compound	space group	system	functional	remark	result
In-doped wurtzite ZnO with In on 12.5% of cation sites and charge-compensating vacancies on 6.25% of cation sites	-	stress-free, one quasi-random Zn39In6O48 cell	GGA-PBEsol	not checked against measurements; the gap is narrow, which makes responses unsure	√(C33^D/ρ) 5.40 km/s
gas-phase formation of SiH(CH₃)₂(OCH₃) and CH₄ from SiH(CH₃)₃ and CH₃OH by protonolysis	-	-	r2SCAN-D4//ωB97X-D3(BJ)	-	ΔrH(298 K) -108.4 kJ/mol
bare (100)-oriented copper surface	-	ordered monolayer of the phosphonic acid C2H7O3P (R-PO(OH)2 → RPO3H* + ½ H2, R = ethyl), 4.51 molecules per nm², 2 per cell	optB88-vdW on rev-vdW-DF2 geometries	this kind of calculation missed its lab check; such changes were mostly too negative; noisy by about 0.05 eV	work function change upon coating -1.33 eV
NaLi₅Sn₄	R3m, rhombohedral	r2SCAN structure	HSE	-	specific Sharvin conductance, (0001) plane 0.182 ×10¹⁵ S/m²; specific Sharvin conductance, (10-10) plane 0.205 ×10¹⁵ S/m²; specific Sharvin conductance, (11-20) plane 0.208 ×10¹⁵ S/m²; specific Sharvin conductance, (10-11) plane 0.203 ×10¹⁵ S/m²
am-Ga₂O₃	-	O atom (bonded to 2 Ga; 3.69 Å from the defect) at interstitial H (charge -1; as a hydroxyl; nearest metals Ga at 2.4 Å, Ga at 2.5 Å, Ga at 2.5 Å, Ga at 2.6 Å and Ga at 2.7 Å)	r²SCAN	not checked against measurements; a learned potential made the glass; metals trap two of the electrons, and in HSE06 such forms are almost never as stable as charge +1; includes a lasting rearrangement of the glass; without the cell's charged background, about 0.2 eV higher per unit of positive charge; with the core hole its sign may differ	initial-state O 1s core-level binding energy shift relative to the O average in the defect-free film -0.98 eV; change in the atom's initial-state O 1s binding energy on introducing the defect 0.10 eV
SiMe2Cl2 adsorbed on bare Ge(100), with buckled dimers (p(2×2))	-	coverage 0.78 per nm², reacted: split into SiC2H6Cl (on Ge) and Cl (on Ge), 1 Si-Cl bond opened	r2SCAN+rVV10	this method missed its lab check; other products may be lower	reaction energy for chemisorption from the gas, with reaction at the surface (negative = exothermic) -1.61 eV
reaction MoOCl3(g) + Al(CH3)3(g) → Mo(s) + AlCl3(g) + CO(g) + 1/2 H2(g) + 2 CH4(g)	-	-	rev-vdW-DF2	this method missed its lab check, putting depositions too far uphill	ΔEel for the reaction -1.84 eV; thermodynamic driving force as ΔG of reaction at 200 °C, each gas at 1 bar -3.06 eV; thermodynamic driving force as ΔG of reaction at 300 °C, each gas at 1 bar -3.29 eV; thermodynamic driving force as ΔG of reaction at 400 °C, each gas at 1 bar -3.52 eV
a-Al₂O₃ (7.2 OH/nm²)	-	reaction [CH3S]* + Mo(CO)6 → [CH3S]Mo(CO)5* + CO at a full inhibitor layer of methanethiol (bound by MeSH + OH* → CH3S* + H2O; 4.5 per nm²), less one molecule per cell,, 1.11 nm² cell, gas at 10 Pa	transition-state theory on r2SCAN+rVV10	not checked against measurements; an unconfirmed saddle; one patch of a glass that a learned potential made; the slab has a lower form; with estimated vibrations	log₁₀ of the net reaction rate per surface site (s⁻¹) at 150 °C, side reactions ignored -5.3; log₁₀ of the net reaction rate per surface site (s⁻¹) at 250 °C, side reactions ignored -4.4; log₁₀ of the net reaction rate per surface site (s⁻¹) at 350 °C, side reactions ignored -3.7
gaseous NbEtCl4⁻	-	doublet, anion of: tetrachloro(ethyl)niobium	ωB97X-D3(BJ)	-	energy of zero-point vibrations 1.891 eV
(NH₂ + H)/Si(100)-(2×1) (one pair on each dimer, every NH₂ on the same side of the row)	-	etch step (*Si)2(*SiH)Si(NH2) + H2O(g) + H2O(g) → (*Si)(*SiH)Si(NH2)(OH) + *SiH + H2O(g) (H2O breaking the Si-Si back bond, with a second H2O as the proton's relay), 1.18 nm² cell	RPBE//r2SCAN+rVV10	r2SCAN+rVV10 missed its lab check on barriers	Ea (from the adsorbed state) 2.16 eV; saddle-point energy relative to the separated-reactant asymptote 1.86 eV; transition-state energy relative to the adsorbed products 1.65 eV
the reaction CH2C* → CHC* + H* on Al/Ir-terminated IrAl(110)	-	-	r2SCAN+rVV10//rev-vdW-DF2	not checked against measurements	reaction energy for separately adsorbed reactants and products -0.23 eV
gas-phase reaction Si(NMe2)3(SH) → Si(NMe2)3 + SH	-	-	ωB97M(2)//PBE0-D3(BJ)	not checked against measurements	bond dissociation enthalpy at 298 K 403.8 kJ/mol